Calculated properties

the reaction CCHC(C)CH(C)O* → CCHC(C)CHC* + O* on Ru(10-11); RPBE//rev-vdW-DF2; forward activation barrier from the adsorbed reactant 0.25 eV
reaction Si2H6* → 2 SiH3* on Si-terminated C49-TiSi2(021) (axes a < c < b); rev-vdW-DF2 (remark: this method missed its lab check; the path may rise further; only an estimate, as no saddle converged; further bonds break past the saddle); forward activation barrier from the adsorbed reactant 0.16 eV; transition-state energy relative to the gas-phase reactant -0.21 eV
reaction Al(CH3)2(Cp)* → Al(CH3)2* + (Cp)* on Al-terminated Al3Ta(110); rev-vdW-DF2 (remark: this method missed its lab check; the barrier may be far too high, as the path may not begin at the reactant's lowest pose); forward activation barrier from the adsorbed reactant 0.39 eV; transition-state energy relative to the gas-phase reactant -1.14 eV
surface decomposition of SiI3* to SiI2* + I* on the Si termination of Mo3Si(110); r2SCAN+rVV10//rev-vdW-DF2 (remark: the same calculation in rev-vdW-DF2 missed its lab check); forward activation barrier from the adsorbed reactant 0.18 eV
surface decomposition of SiIN(CH3)2* to SiN(CH3)2* + I* on the Si termination of TaSi2(10-12); RPBE//rev-vdW-DF2; forward activation barrier from the adsorbed reactant 0.27 eV
the reaction cyclo[CH2CHCHCHCH2CHCHCH]* → cyclo[CCHCH2CHCHCHCH2CH]* + H* on Rh(111); r2SCAN+rVV10//rev-vdW-DF2 (remark: the same calculation in rev-vdW-DF2 missed its lab check; the slab's lower magnetic state isn't used); forward activation barrier from the adsorbed reactant 0.55 eV
reaction Al(iPr-amd)(CH3)2* → Al(CH3)2* + iPr-amd* on Cu(111), iPr-amd: N,N'-diisopropylacetamidinate; optB88-vdW//rev-vdW-DF2 (remark: the same calculation in rev-vdW-DF2 missed its lab check); forward activation barrier from the adsorbed reactant 0.94 eV; transition-state energy relative to the gas-phase reactant -0.24 eV
decomposition of surface-bound SiBrCH3 to surface-bound CH3 and SiBr on silicon-terminated tetragonal MoSi2(112); r2SCAN+rVV10//rev-vdW-DF2 (remark: the same calculation in rev-vdW-DF2 missed its lab check; the surface itself rearranges); forward activation barrier from the adsorbed reactant 1.22 eV